At the r2SCAN+SOC level, Ti3C2 (space group R-3c) shows a N(E) within ~0.2 eV of EF of 0.612 states/eV per atom.